First-principles data

| compound | space group | system | functional | remark | result |
|---|---|---|---|---|---|
| ZrTiSe4 | P2/m | neutral Ti interstitial, 24-atom cell | rev-vdW-DF2 | - | electronic density of states near the Fermi level (within about 0.4 eV) 0.443 states/eV per atom |
| N4TaW3 | C2 | neutral C interstitial (C_i), 24 atoms per supercell | LAK | - | electronic density of states near the Fermi level (within about 0.4 eV) 0.350 states/eV per atom |
| B4MgSc | Pmmm | - | RPBE | - | electronic density of states near the Fermi level (within about 0.4 eV) 0.197 states/eV per atom |
| Al10Ba10BiIn | Pmm2 | - | DFT (r2SCAN) | - | electronic density of states near the Fermi level (within about 0.4 eV) 0.453 states/eV per atom |
| Ir5Sn7 | I4mm | substitutional Sb on the Sn site (Sb_Sn) (site 2 of 3), 4.76% Sb-doped | rSCAN | doubtful | electronic density of states near the Fermi level (within about 0.4 eV) 0.282 states/eV per atom |
| CN4Nb4 | I4/m | - | DFT-LDA | - | electronic density of states near the Fermi level (within about 0.4 eV) 0.239 states/eV per atom |
| AuGeSc | P63mc | neutral Ge vacancy (V_Ge), 36 atoms per supercell | DFT (r2SCAN) | doubtful | electronic density of states near the Fermi level (within about 0.4 eV) 0.292 states/eV per atom |
| Cd2SSe | P4/nmm | - | r2SCAN+rVV10 | - | electronic density of states near the Fermi level (within about 0.4 eV) 0.115 states/eV per atom |
| MoN2Ti | P-6m2 | substitutional Sn on the Mo site (Sn_Mo), 25% Sn-doped | DFT-LDA | - | electronic density of states near the Fermi level (within about 0.4 eV) 0.500 states/eV per atom |
| NOTiZr | R3m | substitutional Nb on the Ti site (Nb_Ti), 25% Nb-doped | rSCAN | - | electronic density of states near the Fermi level (within about 0.4 eV) 0.396 states/eV per atom |
| C2Ti3W | Ima2 | - | r2SCAN+SOC | - | electronic density of states near the Fermi level (within about 0.4 eV) 0.624 states/eV per atom |
| HfN4Ti2Zr | I-4m2 | neutral Ti vacancy (V_Ti) (site 2 of 2), 32 atoms per supercell | r2SCAN+SOC | - | electronic density of states near the Fermi level (within about 0.4 eV) 0.359 states/eV per atom |
| Ge2Sn | C2/m | - | DFT (PBE) | - | electronic density of states near the Fermi level (within about 0.4 eV) 0.085 states/eV per atom |
| NaFeAs | P4/nmm | - | WC | doubtful | electronic density of states near the Fermi level (within about 0.4 eV) 0.666 states/eV per atom |
| FeB-type TiSi | Pnma | Ta substituting for Ti, 12.5% Ta | DFT (PBE) | - | electronic density of states near the Fermi level (within about 0.4 eV) 0.422 states/eV per atom |
| CuMg | P4mm | neutral Cu vacancy (V_Cu) (13-fold site), 24 atoms per supercell | DFT (PBE) | - | electronic density of states near the Fermi level (within about 0.4 eV) 0.314 states/eV per atom |
| Co2NiTa | R-3m | - | WC | - | electronic density of states near the Fermi level (within about 0.4 eV) 0.854 states/eV per atom; largest on-site spin moment 0.000 μ_B |
| antiperovskite AlCGd3 | - | - | DFT (PBE) | - | electronic density of states near the Fermi level (within about 0.4 eV) 0.553 states/eV per atom; spin polarization near E_F -14.23 %; largest on-site spin moment 6.821 μ_B |
| NbS2 | P63/mmc | Ta substituting for Nb, 1 in 8 | GFN1-xTB (tight binding) | doubtful: the cells may differ in a second way, such as a distortion that only some of them made, so their differences needn't come from the stated change | electronic density of states near the Fermi level (within about 0.4 eV) 0.928 states/eV per atom |
| HfNiSi4Ti2 | Pm | substitutional Mn on the Ti site (Mn_Ti) (8-fold site), 12.5% Mn-doped | DFT (PBEsol) | - | electronic density of states near the Fermi level (within about 0.4 eV) 0.566 states/eV per atom; spin polarization near E_F -0.06 %; total spin moment per cell 1.735 μ_B; largest on-site spin moment 2.067 μ_B |
| CGeSi2 | P-4m2 | neutral C vacancy (V_C), 32 atoms per supercell | SCAN | - | electronic density of states near the Fermi level (within about 0.4 eV) 0.256 states/eV per atom |
| GeSi7Ti8 | C2/m | neutral Si vacancy (V_Si) (site 4 of 5), 32 atoms per supercell | DFT (PBEsol) | - | electronic density of states near the Fermi level (within about 0.4 eV) 0.673 states/eV per atom |
| NiTi2 | Fm-3m | neutral Ni-on-Ti antisite (Ni_Ti), 24 atoms per supercell | revTPSS | - | electronic density of states near the Fermi level (within about 0.4 eV) 1.403 states/eV per atom |
| Cd3Pd | Pm-3m | substitutional Pt on the Pd site (Pt_Pd), sublattice concentration 1/8 | DFT (PBEsol) | - | electronic density of states near the Fermi level (within about 0.4 eV) 0.324 states/eV per atom |
| V3Co | Pm-3n | Ga substituting for Co, 25% Ga | PW91 | - | electronic density of states near the Fermi level (within about 0.4 eV) 1.163 states/eV per atom |
| Co9Ta2Ti | P4/mmm | substitutional Ni on the Co site (Ni_Co) (site 4 of 4), 11.1% Ni-doped | DFT (PBEsol) | - | electronic density of states near the Fermi level (within about 0.4 eV) 1.078 states/eV per atom |
| cuprostibite (Cu2Sb) | - | - | DFT (r2SCAN) | - | electronic density of states near the Fermi level (within about 0.4 eV) 0.280 states/eV per atom |
| NTi | - | substitutional Nb on the Ti site (Nb_Ti), sublattice concentration 1/16 | PW91 | - | electronic density of states near the Fermi level (within about 0.4 eV) 0.413 states/eV per atom |
| CNNbZr | P4/mmm | neutral native C interstitial (C_i), 32 atoms per supercell | DFT (PBEsol) | - | electronic density of states near the Fermi level (within about 0.4 eV) 0.334 states/eV per atom |
| Nb4FeSi | P4/mcc | - | DFT (PBE) | - | electronic density of states near the Fermi level (within about 0.4 eV) 1.046 states/eV per atom |
| CSTiW | P-6m2 | substitutional O on the S site (O_S) (next to 6 W), sublattice concentration 1/8 | DFT (PBE) | - | electronic density of states near the Fermi level (within about 0.4 eV) 0.431 states/eV per atom |
| C3GeSi4 | P-4m2 | - | DFT-LDA | - | electronic density of states near the Fermi level (within about 0.4 eV) 0.160 states/eV per atom |